r2SCAN+D3(BJ) gives triclinic C14H4S12 [P-1] (remark: doubtful) a direction-averaged hole mass mh (harmonic mean) of 1.513 m_e.

TASK gives rhombohedral BrF6Li [R-3m] a direction-averaged hole mass mh (harmonic mean) of 1.933 m_e.

DFT-PBEsol gives orthorhombic Sr2GeO4 (strontium orthogermanate) [Fddd] (remark: doubtful) a direction-averaged hole mass mh (harmonic mean) of 1.789 m_e.

DFT-r2SCAN predicts that orthorhombic F14In2SbSc3 [Imm2] (at 5 GPa) has a direction-averaged hole mass mh (harmonic mean) of 1.794 m_e.

TASK gives orthorhombic La2MgO5Pb [Immm] (on the lattice of BaMgLa2O5) a direction-averaged hole mass mh (harmonic mean) of 1.043 m_e.

DFT-r2SCAN predicts that Ni3ZnO7 [R-3] (+2% biaxial strain in the (0001) plane) has a direction-averaged hole mass mh (harmonic mean) of 5.290 m_e, an E_strain of 8.854 meV atom⁻¹ and an average in-plane stress (tensile positive) of 7.160 GPa.

r2SCAN+D3(BJ) predicts that triclinic C18H16N2S4 [P-1] (remark: doubtful) has a direction-averaged hole mass mh (harmonic mean) of 4.971 m_e.

rSCAN predicts that rhombohedral CdGaSbSe [R3m] has a direction-averaged hole mass mh (harmonic mean) of 0.093 m_e.

DFT-r2SCAN predicts that AgZn2GaTe4 [I-42m] has a direction-averaged hole mass mh (harmonic mean) of 0.241 m_e.

vdW-DF2 gives 1T-HfSe2 [P-3m1] (-1.5% uniaxial strain along [0001]) a direction-averaged hole mass mh (harmonic mean) of 0.567 m_e, an E_strain of 0.663 meV atom⁻¹ and a σ_uniaxial (tensile > 0) of -0.472 GPa.

DFT-PBEsol gives orthorhombic B3Ga4P7 [Imm2] (on the lattice of Al4B3P7) a direction-averaged hole mass mh (harmonic mean) of 0.251 m_e.

rVV10 gives monoclinic C5H5BO4 [P2_1/c] (+1.2% biaxial strain in the (001) plane) a direction-averaged hole mass mh (harmonic mean) of 2.424 m_e, an E_strain of 0.295 meV atom⁻¹ and an average in-plane stress (tensile positive) of 0.407 GPa.

DFT-r2SCAN gives Li2CdSTe [P3m1] (+4.5% biaxial strain in the (0001) plane) (remark: doubtful: two programs disagree under PBEsol) a direction-averaged hole mass mh (harmonic mean) of 0.568 m_e.

DFT (LDA) gives rhombohedral Ag3AsO3 [R3c] (+0.75% biaxial strain in the (0001) plane) a direction-averaged hole mass mh (harmonic mean) of 1.229 m_e, an E_strain of 0.587 meV atom⁻¹ and an average in-plane stress (tensile positive) of 0.895 GPa.

vdW-DF2 gives orthorhombic N3Sr3V [Cmcm] (remark: doubtful) a direction-averaged hole mass mh (harmonic mean) of 1.969 m_e.

GLLB-SC predicts that PbClI [Pnma] (remark: doubtful) has a direction-averaged hole mass mh (harmonic mean) of 1.978 m_e.